cubic Y2O3, zirconium–vacancy complex (Zr_Y–V_Y), charge -1, spin 1/2, on the Y site with 6 O at a mean 2.28 Å and the Y site with 6 O at a mean 2.28 Å, about C1 symmetry, nucleus: Zr with 6 O at 1.98 to 2.28 Å, part of the defect, 5.71 Å from the atom with the most spin; r²SCAN on HSE06 geometries (remark: this charge is never the stable one); quadrupole coupling eQVzz/h of ⁹¹Zr: -33.7 MHz; net spin on the atom (in its Voronoi cell): 0.000 electrons
Mg at the (11-23)[1-100] symmetric tilt grain boundary in hcp Ru, substituted for Ru, areal solute concentration 3.63 atoms/nm²; LAK + Landauer transport (remark: the same calculation in r2SCAN missed its lab check on pure metals' clean boundaries; may not be converged); specific resistance added to the clean boundary's: 0.076 fΩ m²; specific resistance: 0.733 fΩ m²; mean electron reflection probability: 56.1 %; Landauer conductance per area: 0.7659 ×10¹⁵ S/m²
Pd(001)/P4mm-PbZr0.5Ti0.5O3(001)/Pd(001) junction in short circuit, 17 cation planes, PbO-terminated, ordered alloy, fcc Pd strained to the film, single domain; spin-polarized r²SCAN+rVV10 on geometries relaxed without spin (remark: the same calculation in HSE06 missed its lab check; an interface reacted); electron barrier (interface that the polarization points away from): 1.79 eV; electron barrier (interface that the polarization points toward): 2.02 eV; hole barrier (interface that the polarization points away from): 1.00 eV; hole barrier (interface that the polarization points toward): 0.78 eV
Ni3Al [Pm-3m, No. 221], Al lattice sites left vacant at random, 48% Al-site defects, equivalent to 12.0 in every 100 lattice sites, spins initialized ferromagnetically, lattice vibrations neglected, direction-averaged; LDA + Kubo-Greenwood on PBEsol geometries (remark: over 15% unsure, as the sampled cells differ; any ferromagnetism of this host is weak, and may not be real; the lattice partly rebuilt itself on relaxing; a cell changed shape, which a film might not allow); residual resistivity of one spin channel alone (spin parallel to the starting moments): 84 μΩ cm; residual resistivity of one spin channel alone (spin antiparallel to the starting moments): 120 μΩ cm
PtSi [Pnma], cleavage on the (100) plane, MnP-type structure, axes b < a < c, cut between atomic planes 0.81 Å apart, with Si outermost on both sides; r2SCAN (remark: not checked against measurements; in r2SCAN the structure is unstable, or nearly so, even before it's strained; another cut of this plane is weaker); peak traction (in rigid separation): 27.3 GPa; opening at the peak traction: 0.55 Å
Ti5Si3 [P6_3/mcm, No. 193], structure type Mn5Si3, shear plane (01-10), shear direction [2-1-10], other σ_ij = 0; PBEsol; true shear stress (at 1.4% shear strain): 1.24 GPa; true shear stress (at 3.5% shear strain): 3.13 GPa; true shear stress (at 7% shear strain): 6.33 GPa; true shear stress (at 10.5% shear strain): 9.56 GPa; true shear stress (at 14% shear strain): 12.8 GPa; true shear stress (at 17.5% shear strain): 15.7 GPa
gaseous Ti(OiPr)2, name: diisopropoxotitanium; G0W0@ωB97X-D3(BJ)//ωB97X-D3(BJ) (remark: not checked against measurements); binding energy of occupied level 19 (counted from the highest, with levels of like energy grouped): 29.7 eV
amorphous In-Ga-Zn-O (In:Ga:Zn = 2:3:1), O atom (bonded to 1 In, 1 Ga and 2 Zn; 2.75 Å from the defect) at interstitial H (charge -1; as a hydroxyl; nearest metals Zn at 2.3 Å, Zn at 2.4 Å, Ga at 2.5 Å, Ga at 2.6 Å and Zn at 2.7 Å); LAK on r²SCAN geometries (remark: such values missed their lab check; a learned potential made the glass; metals trap two of the electrons, and in HSE06 such forms are almost never as stable as charge +1); quadrupole coupling C_Q of ¹⁷O: 2.30 MHz